## GaVO₄ (gallium vanadate) (I4̄), at p = 4 GPa
PET-MAD-S 1.6 (machine-learned potential) results
remark: without LO-TO splitting
ω_max(Γ): 916 cm^-1

## LaAgInGa₂ (C2)
mBEEF results
volume: 22.1 Å³ per atom

## LaTaNbRu₃ (I4/mmm)
r2SCAN results
D_calc: 11.04 g/cm3
average nearest-neighbor distance: 2.734 Å
lattice parameter a: 4.471 Å
lattice parameter c: 21.55 Å
average bond length from Nb to its 8 closest atoms: 2.701 Å
average bond length from Ta to its 8 closest atoms: 2.701 Å

## AcLu₃O₆ (Cm)
r2SCAN results
G_H: 48.62 GPa
polycrystalline Young's modulus (Hill): 131.2 GPa
maximum phonon frequency at Γ (simulation cell): 612.9 cm^-1
mixing enthalpy with respect to P3̄m1 Ac₂O₃ and P3̄m1 Lu₂O₃: 43.17 meV/atom
ν_VRH: 0.349
longitudinal acoustic velocity (polycrystalline average): 4.602 km s⁻¹